{"formula": "Rh2NiSb", "sg": "I4/mmm", "xc": "HSE06", "lowest optical phonon frequency at Γ (imaginary shown as negative) [cm-1]": -170.2}
{"formula": "Ge2PbSi8Sn", "sg": "P1", "xc": "r²SCAN", "lowest optical phonon frequency at Γ (imaginary shown as negative) [cm-1]": 61.33}
{"formula": "RbKPdBr4", "sg": "Pmmm", "case": "at 3 GPa", "xc": "PBEsol", "lowest optical phonon frequency at Γ (imaginary shown as negative) [cm-1]": 72.39}
{"formula": "AgCaNaS4Sn", "sg": "I-4", "xc": "PBEsol", "lowest optical phonon frequency at Γ (imaginary shown as negative) [cm-1]": 46.94, "one-third of the trace of the high-frequency dielectric tensor": 5.181, "long-wavelength index of refraction (isotropic average)": 2.276, "linear birefringence (e-ray index minus o-ray index)": 0.098}
{"formula": "MgS3Te2Zn4", "sg": "R3m", "xc": "MACE-MPA-0 (machine-learned potential)", "lowest optical phonon frequency at Γ (imaginary shown as negative) [cm-1]": 19.88}
{"formula": "AlCoIrTi", "sg": "F-43m", "case": "under 12 GPa pressure", "xc": "PBEsol", "lowest optical phonon frequency at Γ (imaginary shown as negative) [cm-1]": 205.6}
{"formula": "AuK4P2Rb", "sg": "R-3m", "xc": "LDA", "lowest optical phonon frequency at Γ (imaginary shown as negative) [cm-1]": 45.75}
{"formula": "scheelite-type strontium molybdate(VI)", "sg": "I4_1/a", "case": "biaxial ε∥ = +4.5%, (100) plane", "xc": "PBEsol", "lowest optical phonon frequency at Γ (imaginary shown as negative) [cm-1]": 84.66, "one-third of the trace of the high-frequency dielectric tensor": 3.616, "long-wavelength index of refraction (isotropic average)": 1.902, "experimental value": "unstrained SrMoO4 (I41/a): refractive index = 1.91 (at 589 nm)"}
{"formula": "Au2BaLaZn2", "sg": "P-3m1", "xc": "PBEsol", "lowest optical phonon frequency at Γ (imaginary shown as negative) [cm-1]": 57.26, "phonon-limited in-plane resistivity ρab at room temperature [uOhm cm]": 21.72, "ρph(300 K) along c [uOhm cm]": 67.28, "dimensionless electron–phonon coupling λel-ph": 0.411, "electron mean free path at room temperature [nm]": 6.447}
{"formula": "Na2PtS2", "sg": "Cmc2_1", "xc": "r²SCAN", "lowest optical phonon frequency at Γ (imaginary shown as negative) [cm-1]": 28.76, "one-third of the trace of the high-frequency dielectric tensor": 5.687, "long-wavelength index of refraction (isotropic average)": 2.385}
{"formula": "CuEu2P2Pd", "sg": "P-6m2", "case": "lattice fixed to that of Ca2PdCuP2", "xc": "PBEsol", "lowest optical phonon frequency at Γ (imaginary shown as negative) [cm-1]": 60.36}
{"formula": "Fr2H4Mg", "sg": "I4/mmm", "xc": "PBEsol", "lowest optical phonon frequency at Γ (imaginary shown as negative) [cm-1]": 48.58, "one-third of the trace of the high-frequency dielectric tensor": 4.238, "long-wavelength index of refraction (isotropic average)": 2.059, "linear birefringence (e-ray index minus o-ray index)": -0.079}
{"formula": "bismuth selenide iodide", "sg": "C2/m", "case": "lattice fixed to that of BiSI", "xc": "rVV10", "lowest optical phonon frequency at Γ (imaginary shown as negative) [cm-1]": 36.50}
{"formula": "BiBr6KMg", "sg": "P312", "xc": "PET-OMat-S (machine-learned potential)", "lowest optical phonon frequency at Γ (imaginary shown as negative) [cm-1]": 28.78}
{"formula": "trimanganese silicide", "sg": "Pm-3n", "case": "lattice fixed to that of Mo3Si", "xc": "r²SCAN", "remark": "doubtful", "lowest optical phonon frequency at Γ (imaginary shown as negative) [cm-1]": 84.86}
{"formula": "Cu4Bi", "sg": "I4/m", "xc": "PBEsol", "lowest optical phonon frequency at Γ (imaginary shown as negative) [cm-1]": 88.74}
{"formula": "CuGaHg2STe3", "sg": "Cm", "case": "biaxial ε∥ = +3.6%, (001) plane", "xc": "N12", "lowest optical phonon frequency at Γ (imaginary shown as negative) [cm-1]": 30.05}
{"formula": "Al3BaCu", "sg": "I4mm", "xc": "PBEsol", "lowest optical phonon frequency at Γ (imaginary shown as negative) [cm-1]": 104.5, "phonon-limited in-plane resistivity ρab at room temperature [uOhm cm]": 20.39, "ρph(300 K) along c [uOhm cm]": 29.28, "dimensionless electron–phonon coupling λel-ph": 0.471, "electron mean free path at room temperature [nm]": 6.554}
{"formula": "Br3ClV", "sg": "Pmn2_1", "xc": "r²SCAN+D3(BJ)", "lowest optical phonon frequency at Γ (imaginary shown as negative) [cm-1]": -295.9}
{"formula": "Hf2ZrSSe5", "sg": "P3m1", "case": "on the lattice of Hf2TiSSe5", "xc": "rVV10", "lowest optical phonon frequency at Γ (imaginary shown as negative) [cm-1]": 21.64}
{"formula": "titanium(IV) selenide", "sg": "P6_3mc", "case": "biaxial ε∥ = +0.8%, (0001) plane", "xc": "HSE06+D3(BJ)", "lowest optical phonon frequency at Γ (imaginary shown as negative) [cm-1]": 30.28}
{"formula": "GeNbSi3W", "sg": "Cm", "xc": "PET-OMAD-S (machine-learned potential)", "lowest optical phonon frequency at Γ (imaginary shown as negative) [cm-1]": 152.1}
{"formula": "BCRu4Sc2Si2", "sg": "Amm2", "case": "lattice fixed to that of Sc2Co4BCSi2", "xc": "r²SCAN", "lowest optical phonon frequency at Γ (imaginary shown as negative) [cm-1]": 100.7}
{"formula": "MgS4Te2Zn5", "sg": "Cm", "case": "lattice fixed to that of CdZn5S4Te2", "xc": "r²SCAN", "lowest optical phonon frequency at Γ (imaginary shown as negative) [cm-1]": 47.40, "one-third of the trace of the high-frequency dielectric tensor": 5.907, "long-wavelength index of refraction (isotropic average)": 2.430}
{"formula": "SSe3Sr4", "sg": "P4/mmm", "xc": "PET-OMAD-S (machine-learned potential)", "lowest optical phonon frequency at Γ (imaginary shown as negative) [cm-1]": 48.70, "direction-averaged lattice contribution to the thermal conductivity at room temperature [W/m·K]": 7.973, "in-plane (⊥ c) lattice thermal conductivity at room temperature [W/m·K]": 8.627, "κph ∥ c at room temperature [W/m·K]": 6.666, "mean κ_lat of the monoisotopic crystal at room temperature [W/m·K]": 8.165}
{"formula": "InPb", "sg": "P4/mmm", "case": "lattice fixed to that of InSn", "xc": "SevenNet-0 (machine-learned potential)", "lowest optical phonon frequency at Γ (imaginary shown as negative) [cm-1]": 39.82}
{"formula": "Ge2NbO6Ti", "sg": "R3", "xc": "r²SCAN+rVV10", "lowest optical phonon frequency at Γ (imaginary shown as negative) [cm-1]": 72.33}
{"formula": "Ca2CuGe2Ni", "sg": "P-4m2", "xc": "HISS", "lowest optical phonon frequency at Γ (imaginary shown as negative) [cm-1]": 62.92}
{"formula": "AgBaO4P", "sg": "I-4", "xc": "PBEsol", "lowest optical phonon frequency at Γ (imaginary shown as negative) [cm-1]": -39.27, "one-third of the trace of the high-frequency dielectric tensor": 2.927, "long-wavelength index of refraction (isotropic average)": 1.711, "linear birefringence (e-ray index minus o-ray index)": -0.032}
{"formula": "A15 Cr3Pt", "sg": "Pm-3n", "case": "at 1.5 GPa", "xc": "r²SCAN", "lowest optical phonon frequency at Γ (imaginary shown as negative) [cm-1]": 82.49}
{"formula": "AlPSi", "sg": "P3m1", "xc": "PBEsol", "lowest optical phonon frequency at Γ (imaginary shown as negative) [cm-1]": 88.95, "direction-averaged lattice contribution to the thermal conductivity at room temperature [W/m·K]": 71.16, "in-plane (⊥ c) lattice thermal conductivity at room temperature [W/m·K]": 73.83, "κph ∥ c at room temperature [W/m·K]": 65.83, "mean κ_lat of the monoisotopic crystal at room temperature [W/m·K]": 71.95}
{"formula": "AlB2GaO7Sr", "sg": "R3", "case": "biaxial ε∥ = +3%, (0001) plane", "xc": "MACE-MPA-0 (machine-learned potential)", "lowest optical phonon frequency at Γ (imaginary shown as negative) [cm-1]": 47.13}